First-principles data

Task: estimate the r2SCAN meta-GGA result for orthorhombic LiN [Pnma].
Answer: E$_{f}$ -0.4 eV atom⁻¹

Q: What does r2SCAN meta-GGA give for rhombohedral Mn$_{2}$GaCr$_{3}$Se$_{8}$ [R$\bar{3}$m]?
A: The G-modulus is 30 GPa and the modulus of elasticity is 79 GPa.

Task: estimate the strained cells' levels (r2SCAN, without spin-orbit coupling) result for CdZn2Te3 [Cc] (temperature: 600, bands: hse06, carriers: holes, doping: 19).
Answer: hole deformation potential 2.1 eV

Task: estimate the r2SCAN+rVV10 result for orthorhombic SrIn$_{2}$AsP [Pnma].
Answer: E$_{f}$ -0.8 eV atom⁻¹

Task: estimate the HSE06 hybrid DFT result for tetragonal HfGe$_{2}$O$_{6}$ [P4$_{2}$/mnm].
Answer: E$_{f}$ -2.3 eV atom⁻¹

Q: What does r2SCAN meta-GGA give for cubic Sr$_{3}$LaNi$_{4}$H$_{12}$ [Im$\bar{3}$m]?
A: The E$_{f}$ is -0.5 eV atom⁻¹.

Task: estimate the r2SCAN+rVV10 result for hexagonal Li$_{4}$CoCuN$_{2}$ [P6/mmm].
Answer: lowest Γ-point optical phonon frequency across both magnetic orders -140 cm^-1

Q: What does r2SCAN meta-GGA give for rhombohedral TlInSe$_{2}$ [R3m]?
A: The G-modulus is 21 GPa and the modulus of elasticity is 54 GPa.

Task: estimate the r2SCAN meta-GGA result for the (11-20) surface of Ga3AlN4 [P63mc].
Answer: specific surface energy 2.0 J/m2

Q: What does r2SCAN+rVV10 give for monoclinic AlSb$_{3}$O$_{6}$ [P2$_{1}$]?
A: The crystallographic density D$_{x}$ is 5.17 g cm⁻³, the ΔE vs. competing phases is 83 meV atom⁻¹ and the cohesive energy per atom is 4.77 eV atom⁻¹.

Task: estimate the r2SCAN meta-GGA result for monoclinic Ba$_{2}$YAg$_{5}$S$_{6}$ [C2/m].
Answer: volume 23 A^3/atom

Q: What does r2SCAN meta-GGA give for KSrNi2H6 [Fm-3m]?
A: The optical transmission window width above the lowest-energy plasmon is 0.00 eV, the hyperbolic window width ΔE is 0.00 eV, the chroma is 28, the lightness in CIE L*a*b* colour space is 78, the a* is -10 and the CIE 1976 colour parameter b* is 27.